Computed values

* Ba2TmCu3O6 [#123], (101) surface plane, 3.6 Å film: DFT-PBEsol nearest-neighbor distance averaged over all atoms 1.988 Å, vertical distance between the film's topmost and bottommost nuclei 2.385 Å, shortest nearest-neighbor distance 1.734 Å
* Mg3Pt2PdGa3 [#189], (10-10) surface plane, 18.1 Å film: DFT-r2SCAN nearest-neighbor distance averaged over all atoms 2.604 Å, vertical distance between the film's topmost and bottommost nuclei 16.50 Å, shortest nearest-neighbor distance 2.488 Å
* ScBi3Se6 [#11], (010) surface plane, 4.0 Å film: DFT-PBEsol nearest-neighbor distance averaged over all atoms 2.660 Å, vertical distance between the film's topmost and bottommost nuclei 3.538 Å, shortest nearest-neighbor distance 2.584 Å
* SrAuP [P-6m2], (11-20) surface, 6.4 Å film: DFT-r2SCAN nearest-neighbor distance averaged over all atoms 2.632 Å, vertical distance between the film's topmost and bottommost nuclei 4.525 Å, shortest nearest-neighbor distance 2.404 Å
* Mg2Zn3Al2, (010) film, about 10 Å thick (on the ordered crystal's own axes), with Hg for the outermost Mg: DFT-PBEsol nearest-neighbor distance averaged over all atoms 2.772 Å, height difference Δz between the highest and lowest atoms 8.980 Å, separation between a replacement atom and the closest atom in the rest of the thin film 2.794 Å
* Ti2FeIn [#123], (110) surface plane, 6.1 Å film: DFT-r2SCAN nearest-neighbor distance averaged over all atoms 2.597 Å, vertical distance between the film's topmost and bottommost nuclei 4.562 Å, shortest nearest-neighbor distance 2.384 Å
* AcCuF6 [#166], (11-20) surface plane, 3.6 Å film: DFT-HSE06 nearest-neighbor distance averaged over all atoms 1.979 Å, vertical distance between the film's topmost and bottommost nuclei 2.545 Å, shortest nearest-neighbor distance 1.904 Å
* Ta6Nb5 [#12], (100) surface plane, 5.9 Å film: DFT-r2SCAN nearest-neighbor distance averaged over all atoms 2.690 Å, vertical distance between the film's topmost and bottommost nuclei 5.039 Å, shortest nearest-neighbor distance 2.604 Å
* Sr3GeO [#62], (100) surface plane, 7.1 Å film: DFT-HSE06 nearest-neighbor distance averaged over all atoms 2.596 Å, vertical distance between the film's topmost and bottommost nuclei 6.099 Å, shortest nearest-neighbor distance 2.392 Å
* Zr3N [#167], (11-20) surface plane, 14.0 Å film: DFT-r2SCAN nearest-neighbor distance averaged over all atoms 2.233 Å, vertical distance between the film's topmost and bottommost nuclei 12.86 Å, shortest nearest-neighbor distance 2.141 Å
* Ta2NbAsP2 [#38], (010) surface plane, 14.9 Å film: DFT-r2SCAN nearest-neighbor distance averaged over all atoms 2.520 Å, vertical distance between the film's topmost and bottommost nuclei 13.89 Å, shortest nearest-neighbor distance 2.437 Å
* Y5CuGa4 [#123], (101) surface plane, 13.7 Å film: DFT-r2SCAN nearest-neighbor distance averaged over all atoms 2.927 Å, vertical distance between the film's topmost and bottommost nuclei 12.80 Å, shortest nearest-neighbor distance 2.649 Å
* NbWB [#63], (100) surface plane, 9.7 Å film: DFT-r2SCAN nearest-neighbor distance averaged over all atoms 2.230 Å, vertical distance between the film's topmost and bottommost nuclei 8.025 Å, shortest nearest-neighbor distance 1.798 Å
* Ti2Mo3 [#166], (11-20) surface plane, 13.2 Å film: DFT-r2SCAN nearest-neighbor distance averaged over all atoms 2.617 Å, vertical distance between the film's topmost and bottommost nuclei 10.95 Å, shortest nearest-neighbor distance 2.552 Å
* Ba2InO3Br [#129], (100) surface plane, 10.6 Å film: DFT-HSE06 nearest-neighbor distance averaged over all atoms 2.432 Å, vertical distance between the film's topmost and bottommost nuclei 9.092 Å, shortest nearest-neighbor distance 2.045 Å
* YNiGe3 [Cmmm], (100) surface, 6.1 Å film: DFT-r2SCAN nearest-neighbor distance averaged over all atoms 2.475 Å, vertical distance between the film's topmost and bottommost nuclei 4.358 Å, shortest nearest-neighbor distance 2.274 Å